First-principles data

Crystal & Space group & Case & Functional & Valence band maximum below the vacuum level [eV] \\
\hline
Al₃B₂As₅ & R3m, No. 160 & (112̄0) facet, film thickness 7.5 Å & r2SCAN+D3(BJ)-ATM & 5.4 \\
Cu₃TlSe₂ & - & (100) slab, about 14 Å thick, with sulfur in place of the outermost selenium & PBEsol & 3.9 \\